## reaction Ti(CH3)2Cp2* → Ti(CH3)Cp2* + CH3* on Al-terminated Al3Ti(110)
rev-vdW-DF2 results
remark: it probably has a faster way to split; an earlier saddle may be higher
Ti-C bond length in the transition state (breaking bond): 3.38 angstrom
abs(ν$_{imag}$) at the TS, rigid slab: 82 cm-1
Bader charge on the adsorbate in the transition state (net): -0.86 e
change in forward activation energy on including zero-point energy: -0.07 eV

## Ti(C$_6$H$_6$)$_2$(ads) → Ti(C$_6$H$_6$)(ads) + C$_6$H$_6$(ads) on C54-phase TiSi$_2$(111) with Si termination
rev-vdW-DF2 results
remark: the saddle is mainly another motion than the bond's breaking
Ti-C bond length in the transition state (breaking bond): 2.35 angstrom
abs(ν$_{imag}$) at the TS, rigid slab: 127 cm-1
Bader charge on the adsorbate in the transition state (net): 0.64 e
change in forward activation energy on including zero-point energy: -0.02 eV